Computed values

Formula & Symmetry & Case & Method & Remark & Result \\
\hline
fcc Cu Σ5 (310)[001] symmetric tilt grain boundary with Ti segregant & - & solute in place of Cu, solute density per area 1.24 nm⁻² & PBEsol + Landauer transport & the same calculation in r2SCAN missed its lab check on pure metals' clean boundaries; may not be converged; its magnetic state is unsure & spin-up specific resistance 0.611 fΩ m²; spin-down RA product 0.611 fΩ m² \\
Al/Zr-terminated D023 Al3Zr(001) with a flat, clean surface & - & surface termination: first layer 2.16 Å above second layer ((Al)), primitive in-plane cell & r2SCAN + Boltzmann transport & this method missed its lab check on pure metals & fraction of drift momentum lost in surface scattering, 1 - p (0 if specular) 0.060; (ρ$_{film}$ − ρ$_{0}$)·t/2 for a thick film with two identical surfaces 1.48 μΩ cm nm; unrelaxed 1 − p, with p the Fuchs specularity parameter (0 for specular reflection) 0.059; dρ/d(1/t) per surface in the thick-film limit for specularity parameter p = 0 24.66 μΩ cm nm \\
In$_{2}$O$_{3}$ in the amorphous state & - & In atom (neighbours O at 2.02, 2.08, 2.12, 2.20 and 2.24 Å; nearest metal In at 3.22 Å; 2.21 Å from the defect) at an O vacancy (charge +2; the missing O was bonded to 3 In; nearest metals In at 2.2 Å, In at 2.4 Å, In at 2.6 Å, In at 3.2 Å and In at 3.6 Å) & LAK ΔSCF on r2SCAN geometries & not checked against measurements; a learned potential made the glass; without the cell's charged background, about 0.2 eV higher per unit of positive charge & In 3d XPS binding energy shift vs. the mean over In atoms in the defect-free film 0.18 eV \\
amorphous Al$_{2}$O$_{3}$ surface with OH at an areal density of 7.2 nm⁻² & - & I atom (bonded to Si) of intact adsorbed SiI4, areal coverage of 0.90 per square nanometer & r2SCAN ΔSCF on r2SCAN+rVV10 geometries & not checked against measurements; one small patch, and a learned potential made the glass; the surface is metastable, as it has a lower form; at best metastable, as a reacted form is lower & ΔBE(I 3d5/2) vs. I bonded to Si in SiI$_{4}$(g) -3.03 eV; initial-state I 3d5/2 chemical shift referenced to Si-bonded I in the free SiI$_{4}$ molecule -2.11 eV; electronic relaxation part of the iodine 3d5/2 XPS shift, referenced to I attached to Si in SiI$_{4}$ vapour -0.92 eV \\
La/Nb-codoped ZrO$_{2}$ in the antipolar Pbca phase, 12.5 cation% La and 12.5 cation% Nb & - & stress-free, Zr$_{24}$La$_{4}$Nb$_{4}$O$_{64}$ SQS supercell, one configuration & r2SCAN+rVV10 & not checked against measurements & computed band-gap energy (counting any defect levels) 3.13 eV \\
interstitial Cl atom located within the sheet of suspended monolayer BiOCl & - & - & dielectric-dependent range-separated hybrid r2SCAN & a charge is only barely stable & ground-state charge for electron chemical potential at midgap 1 e; largest stable q (signed) 2 e; smallest stable q (signed) -1 e \\
isolated system of one neutral fluorine atom and one neutral germanium atom & - & in the lowest electronic state located & scalar-relativistic r2SCAN & - & E$_{HOMO}$ at R = 0.45 Å -3.69 eV; E$_{HOMO}$ at R = 0.5 Å -4.10 eV; E$_{HOMO}$ at R = 0.6 Å -3.46 eV; E$_{HOMO}$ at R = 0.7 Å -3.47 eV; E$_{HOMO}$ at R = 0.8 Å -3.33 eV; E$_{HOMO}$ at R = 0.9 Å -2.97 eV \\
methylated amorphous SiO$_{2}$ with 2.8 Si-CH$_{3}$/nm² and 1.4 OH/nm² (model of SiOCH) & - & reaction O-H* + TiCl4 → O-TiCl3* + HCl, A = 1.45 nm², P = 10 Pa & transition-state theory on ωB97M-V//r2SCAN+rVV10 & not checked against measurements; one patch of a glass that a learned potential made; the slab may have a lower form & E$_{a}$,des of the gaseous product at 250 °C (Arrhenius) 0.22 eV; log10 of the first-order rate constant for desorption of the gaseous product in s⁻¹ at 250 °C 12.2 \\
[TeO(OH)$_{2}$(H$_{2}$O)] dissolved in water & - & see-saw coordination, S = 0 state & B3LYP-D4/C-PCM with no outer waters & - & d(Te–O$_{oxo}$) 1.839 Å; shortest Te–OH bond length 1.991 Å; longest Te–OH bond length 2.003 Å; distance between tellurium and the coordinated water oxygen 2.674 Å \\
O$_{3}$/wz-ZnO(10$\bar{1}$0) (clean) & - & molecular adsorption, coverage 0.75 nm⁻² & r2SCAN+rVV10 & the gap nearly closes, so it's sensitive to the cell and method & net Bader charge of the adsorbate -0.70 e; change in vacuum level on adsorption 0.47 eV; unsigned net spin moment of the adsorbate by Hirshfeld population analysis 0.87 μB \\
bare amorphous InGaZnO4 & - & etch step CHF3(g) → CHF2 (on 1 O) + F (on 1 Ga) (CHF3 breaking its C-F bond), 1.16 nm² cell & r2SCAN+rVV10 & not checked against measurements; one patch of a glass that a learned potential made & binding energy of the reactant on the surface before reaction (negative if bound) -0.75 eV; ΔE$_{rxn}$ (separated reactants → product) -1.98 eV \\
Ru(0001) (clean surface) & - & reaction RuCpEt(CO)2 → Ru(C5H5)Et(CO)* + CO* (RuCpEt(CO)2 = dicarbonyl(cyclopentadienyl)(ethyl)ruthenium) at a full inhibitor layer of bis(dimethylamino)dimethylsilane (bound by SiMe2(NMe2)2 → SiC6H17N2* + ½ H2; 1.9 per nm²), less one molecule per cell,, A = 1.57 nm², P = 10 Pa & transition-state theory on optB88-vdW//r2SCAN+rVV10 & not checked against measurements; an unconfirmed saddle; with estimated vibrations & Arrhenius activation energy E$_{a}$ with the adsorbed state as initial state, T = 250 °C 0.08 eV; log10(k/s⁻¹) from the adsorbed state at 250 °C 12.3; log10 of the reverse rate constant in s⁻¹ at 250 °C 5.1; log10 of the reaction probability at 250 °C 0.0 \\
fully strained Al$_{0.5}$Ga$_{0.5}$N on (0001) GaN & - & mean line of the regular Ga atoms inside the Al0.5Ga0.5N in a stack & r2SCAN ΔSCF on HSE06 geometries & one small model of the interface; the alloy is an ordered stand-in; includes this model's interface dipole & Ga 2p core-electron binding energy shift (ΔCEBE) from gas-phase GaCl$_{3}$ (vacuum-level reference) to the solid (GaN VBM reference) -10.35 eV \\
4H-silicon carbide & P6$_{3}$mc, hexagonal & hydrogen interstitial defect next to a substitutional chlorine impurity at the carbon site, 4H polytype, charge -1, spin 1/2, on the hexagonal site of C, about C1 symmetry, nucleus: Si with 4 C at 1.89 to 1.91 Å and 1 Si at 2.64 Å, 2.64 Å from the atom with the most spin & r2SCAN on HSE06 geometries & rough, as it's sensitive to the k-mesh; the isotropic part lacks core polarization & A$_{iso}$(²⁹Si) 0.80 MHz; b(²⁹Si) (A∥ = a + 2b) -1.56 MHz \\
wurtzite gallium nitride & P6$_{3}$mc, hexagonal & hydrogen interstitial defect next to a substitutional phosphorus impurity at the nitrogen site, charge 0, spin 1/2, about Cs symmetry, nucleus: Ga with 4 N at 1.91 to 1.96 Å, 4.21 Å from the atom with the most spin, mean of 2 alike & HSE06 & this charge is never the stable one & ⁶⁹Ga quadrupolar coupling constant C$_{Q}$ 6.46 MHz; EFG asymmetry parameter η 0.48; Voronoi atomic spin population ρ 0.005 electrons; atomic s spin population ρ$_{s}$ (PAW sphere) 0.002 electrons; N$_{p}$↑ − N$_{p}$↓ in the atom's PAW sphere 0.003 electrons; d-orbital spin population in the atom's PAW sphere 0.001 electrons \\
elementary step cyclo[CCHCHCHCHCH]_ads → cyclo[CCCHCHCHCH]_ads + H_ads at the Si-terminated Mo$_{3}$Si(110) surface & - & - & rev-vdW-DF2 & this method missed its lab check & intrinsic activation energy of the surface step, from the adsorbed reactant 0.78 eV \\
As dangling bond (backed by two Ga) with added Cl near the interface of Al2O3 on As-terminated GaAs(001) & - & at a depth of 0.7 Å in GaAs, measured from interface 1 between its upper As-terminated (001) face and Al$_{2}$O$_{3}$ & r²SCAN & one site in one model; shallow levels aren't counted; a lower structure may be missing; the passivant doesn't stay bonded at the defect; the defect moves or rebonds away from this site & charge state stable throughout the band gap of GaAs 0.00 e \\
tantalum & Im$\bar{3}$m, cubic & stretched along [210], otherwise unconstrained & r²SCAN & - & minimum phonon frequency over q-points commensurate with a small supercell at a tensile strain of 17.5% (excluding acoustic modes at Γ, imaginary given as negative) 0.82 THz \\
molybdenum & Im$\bar{3}$m, cubic & freestanding 4.01-nm-thick (110)-oriented thin film, number of atomic layers: 18, T: 300 K, transport axis: [001] & PBEsol + non-self-consistent spin-orbit coupling on rescaled r2SCAN geometries & not checked against measurements & conductance per unit width in the ballistic limit 65.3 G₀/nm; Sharvin conductance per unit cross section G$_{Sh}$/A 1.27 ×10¹⁵ S/m²; ballistic conductance per unit area relative to bulk 0.980; σ/σ$_{bulk}$ in the constant relaxation time approximation with τ = τ$_{bulk}$ 0.893 \\
the gas-phase dissociation HOBr⁻ (in loosely held pieces) → OH⁻ + Br & - & - & ωB97M-V//ωB97X-D3(BJ) & not checked against measurements & dissociation energy at 0 K 2.18 eV \\
O-Ru(EtCp)* on amorphous HfO$_{2}$ (6.7 OH nm⁻²) formed from Ru(EtCp)2 and O-H* by EtCpH elimination & - & reaction Ru(EtCp)* + H2 → RuH(EtCp)* + H* (with that H on an atom that held the fragment), lateral cell area: 1.19 nm² & r2SCAN+rVV10 & not checked against measurements; one patch of a glass that a learned potential made; the reference surface relaxed to a lower form & transition-state energy referenced to the reactants at infinite separation 0.48 eV; reaction energy with the products still adsorbed, referenced to the separated reactants 0.44 eV \\
substitutional CO on the Se site in a freestanding 2H-MoSe$_{2}$ monolayer & - & - & HSE06 & a lower bound, as the guest's own compounds aren't counted; not checked against measurements & zero-charge formation energy under molybdenum-rich conditions, with carbon from graphite and oxygen from O$_{2}$ gas 0.04 eV; zero-charge formation energy under selenium-rich conditions, with carbon from graphite and oxygen from O$_{2}$ gas 1.19 eV \\
initially bare TiN(100), then modified (added Cl: 11.2 per nm²) & - & recoil ejection of Cl from the surface, kick along the outward normal to the Cl atom, which has 1 Cl-Ti bond to the surface and is outermost, 0.71 nm² cell at 0 K & r²SCAN & not checked against measurements & energy required to fully detach neutral Cl without re-optimisation of any atomic positions 3.50 eV \\
diamond cubic Si & Fd-3m & interstitial Ir, net spin 1 μB at charge 0 and 0 μB at charge -1 & DD-r2SCAN & such barriers missed their lab check, and real ones can be far lower & classical electron capture barrier at charge 0 from the configuration coordinate diagram 0.44 eV; Marcus electron-capture barrier, q = 0 0.17 eV; Marcus-theory energy barrier to hole capture, initial charge -1 0.24 eV \\
surface reaction AlH(CH$_{3}$)$_{2}$Br(ads) + TiBr$_{3}$(ads) → Ti(CH$_{3}$)Br$_{3}$(ads) + AlH(CH$_{3}$)Br(ads) on Al-terminated Al$_{3}$Ti(110) & - & - & rev-vdW-DF2 & this method puts whole depositions too far uphill; the program warned about an electronic state & surface reaction energy ΔE, each adsorbate in its own cell -0.33 eV \\
amorphous In-Ga-Zn oxide (In:Ga:Zn = 2:1:3) & - & O atom (neighbours Ga at 1.87 Å (which has 4 O), Zn at 1.91 Å (5 O), Zn at 2.15 Å (3 O), In at 2.37 Å (5 O); 3.12 Å from the defect) at an O vacancy holding one H (charge -1; as H on metal; the missing O was bonded to 2 In, 1 Ga and 1 Zn; nearest metals In at 2.1 Å, Zn at 2.1 Å, Ga at 2.1 Å, In at 2.2 Å and Zn at 3.3 Å) & LAK ΔSCF on r2SCAN geometries & not checked against measurements; a learned potential made the glass; metals trap two of the electrons, and in HSE06 such forms are almost never as stable as charge +1; includes a lasting rearrangement of the glass; without the cell's charged background, about 0.2 eV higher per unit of positive charge & O 1s XPS binding energy shift vs. the mean over O atoms in the defect-free film 0.30 eV \\
gas-phase oxidative addition Rh(C2H4)Cp + H2O → RhH(C2H4)Cp(OH) & - & - & ωB97M-V//ωB97X-D3(BJ) & this method missed its lab check on activation energies & activation enthalpy at 298 K relative to the separated reactants on the singlet surface 35.4 kJ/mol \\
an O vacancy in amorphous In-Ga oxide (In:Ga = 1:5) & - & 180-atom sample no. 7 & r2SCAN + transition-state theory & a learned potential made the glass; not checked against measurements & log₁₀(D / cm² s⁻¹) at 100 °C for E$_{F}$ = E$_{CBM}$, including trapping at q = 0 -21.1; log₁₀(D / cm² s⁻¹) at 200 °C for E$_{F}$ = E$_{CBM}$, including trapping at q = 0 -17.2; log₁₀(D / cm² s⁻¹) at 300 °C for E$_{F}$ = E$_{CBM}$, including trapping at q = 0 -14.7; log₁₀(D / cm² s⁻¹) at 400 °C for E$_{F}$ = E$_{CBM}$, including trapping at q = 0 -12.9 \\
amorphous 1:4:1 indium-gallium-zinc oxide & - & Ga atom (bonded to 4 O; 2.75 Å from the defect) at interstitial H (charge -1; as a hydroxyl; nearest metals Ga at 2.4 Å, In at 2.4 Å, Ga at 2.6 Å, Ga at 2.7 Å and Ga at 3.3 Å) & r²SCAN & not checked against measurements; a learned potential made the glass; metals trap two of the electrons, and in HSE06 such forms are almost never as stable as charge +1; includes a lasting rearrangement of the glass; without the cell's charged background, about 0.2 eV higher per unit of positive charge; with the core hole its sign may differ & initial-state ΔBE(Ga 1s) vs. the Ga mean in the defect-free film -0.25 eV; initial-state chemical shift of the Ga 1s XPS binding energy from the same atom's defect-free value 0.14 eV \\
gaseous AlH(NMe3)⁻ & - & doublet, in loosely held pieces, anion of: hydrido(trimethylamine)aluminium & ωB97X-D3(BJ) & more diffuse functions might bind the anion more; the ion is at best metastable & shortest aluminum–hydrogen distance 1.697 Å; r(Al-N) 4.452 Å \\
gas-phase reaction NbHCl4 → NbCl4 + H & - & - & ωB97M-V//PBE0-D3(BJ) & not checked against measurements & bond dissociation enthalpy at 298 K 181.3 kJ/mol; Gibbs free energy of reaction at 298 K and 1 bar 146 kJ/mol; Gibbs free energy of reaction at 500 K and 1 bar 123 kJ/mol; Gibbs free energy of reaction at 700 K and 1 bar 100 kJ/mol \\
a-TiO$_{2}$ slab with 4.1 surface OH per nm² & - & reaction O-H* + MoO2Cl2 → O-MoO2Cl* + HCl at a full inhibitor layer of acetic acid (bound by AcOH + OH* → C2H3O2* + H2O; 4.1 per nm²), less one molecule per cell,, lateral cell area: 1.46 nm² & r2SCAN+rVV10 & one patch of a glass that a learned potential made & Bader charge of the reacting O atom at the transition state -1.19 e; Bader charge of the reacting H atom at the transition state 0.55 e; Bader charge of the reacting Mo atom at the transition state 2.56 e; Bader charge of the reacting Cl atom at the transition state -0.62 e \\